Calculated properties

DFT-HSE06 predicts that MnFe2Cd [P4/mmm, tetragonal] has a computed Eg of 0.00 eV.